Computed values

[SCAN+rVV10] K3Cs2ClI4 (Immm) (remark: doubtful: it includes the strain energy of another functional's geometry): energy of mixing from Cs5ClI4 and K5ClI4 in the Immm structure = 17.36 meV/atom